{"formula": "Pt4CuAg3", "sg": "P2/m", "xc": "r2SCAN+rVV10", "ρ_calc [g/cm^3]": 15.93, "E_hull (compound itself excluded from the hull) [meV/atom]": 17, "E_coh [eV/atom]": 4.85, "total DOS at the Fermi energy [per eV per atom]": 0.37}
{"formula": "BeAlVO4", "sg": "No. 62", "xc": "r²SCAN", "ρ_calc [g/cm^3]": 4.07, "E_hull (compound itself excluded from the hull) [meV/atom]": 12, "E_coh [eV/atom]": 6.32}